Formula; Space group; Method; Remark; Mixing energy relative to Zr3C and Hf3C in the Immm structure [meV per atom]
monoclinic Hf2ZrC; C2/m, no. 12; optB88-vdW; doubtful: it includes the strain energy of another functional's geometry; 6.951